DFT results

1. the gas-phase dissociation PdH(hfac)⁻ → PdH⁻ + hfac, hfac: hexafluoroacetylacetonato: ωB97M-V//ωB97X-D3(BJ) (remark: not checked against measurements) dissociation energy (T = 0 K) 4.29 eV
2. the gas-phase dissociation Mo(CO)5(py)⁻ → Mo(CO)4(py)⁻ + CO, py: pyridine: ωB97M-V//ωB97X-D3(BJ) (remark: not checked against measurements) dissociation energy (T = 0 K) 1.18 eV
3. gas-phase dissociation LaCl2(OEt)⁺ → LaCl2 + OEt⁺ (rearranged): ωB97M-V//ωB97X-D3(BJ) (remark: not checked against measurements) dissociation energy (T = 0 K) 2.10 eV
4. gas-phase dissociation SbMe2Ph⁺ → SbMe2 + Ph⁺: ωB97M-V//ωB97X-D3(BJ) (remark: not checked against measurements) dissociation energy (T = 0 K) 3.36 eV
5. gas-phase dissociation W(CO)5(SMe2)⁺ → W(CO)4(SMe2)⁺ + CO: ωB97M-V//ωB97X-D3(BJ) (remark: not checked against measurements; far from the other functionals) dissociation energy (T = 0 K) 1.51 eV
6. gas-phase dissociation Fe(C2Me2)(CO)4⁺ → Fe(CO)4⁺ + MeC≡CMe, C2Me2: 2-butyne: ωB97M-V//ωB97X-D3(BJ) (remark: not checked against measurements; far from the other functionals; the double hybrid and the other functionals disagree; a ground state's spin is unsure) dissociation energy (T = 0 K) 1.25 eV
7. gas-phase dissociation Pt(CO)3(SMe2)⁻ (in loosely held pieces) → Pt(CO)2(SMe2)⁻ + CO: ωB97M-V//ωB97X-D3(BJ) (remark: not checked against measurements) dissociation energy (T = 0 K) 1.26 eV
8. gas-phase dissociation Ge(NH2)(dmamp)⁻ (rearranged) → Ge(NH2) + dmamp⁻, dmamp: 1-dimethylamino-2-methyl-2-propoxo: ωB97M-V//ωB97X-D3(BJ) (remark: not checked against measurements; the ion is at best metastable; a dipole-bound anion wouldn't show in this basis) dissociation energy (T = 0 K) 1.84 eV
9. gas-phase dissociation Mg(EtCp)(OH)⁺ → Mg(EtCp) + OH⁺: ωB97M-V//ωB97X-D3(BJ) (remark: not checked against measurements) dissociation energy (T = 0 K) 9.60 eV
10. the gas-phase dissociation Ge(OH)(iPr-amd)⁺ → Ge(iPr-amd)⁺ + OH, iPr-amd: N,N'-diisopropylacetamidinato: ωB97M-V//ωB97X-D3(BJ) (remark: not checked against measurements) dissociation energy (T = 0 K) 2.28 eV
11. gas-phase dissociation RhCp(vtms)⁺ → RhCp⁺ + SiMe3(vinyl), vtms: vinyltrimethylsilane: ωB97M-V//ωB97X-D3(BJ) (remark: not checked against measurements) dissociation energy (T = 0 K) 2.40 eV
12. gas-phase dissociation Ta(NMe2)⁺ → Ta + NMe2⁺ (rearranged): ωB97M-V//ωB97X-D3(BJ) (remark: not checked against measurements; a ground state's spin is unsure; an atom's spin-orbit lowering may be too small) dissociation energy (T = 0 K) 2.50 eV